Computed values

Fe$_2$YB$_2$ (space group I4/mmm, #139) | PBE | DOS within ~0.2 eV of E$_F$: 0.731 states/eV per atom | degree of spin polarisation around E$_F$: -44.51 % | maximum local spin moment: 0.726 μB
w-BN, neutral N monovacancy ($\mathrm{V_{N}}$), 36-atom cell | PBEsol | net spin magnetisation per cell: 0.968 μB | maximum local spin moment: 0.279 μB
PtMg$_2$Si (space group P6$_3$/mmc, #194), (10$\bar{1}$0) slab, 3.7 Å film | PET-OMat-S (machine-learned potential) | surface energy γ: 1.17 J/m^2
AlScY$_2$O$_6$ (space group R$\bar{3}$, #148) | PBEsol | conduction-band effective mass: 0.84 m_0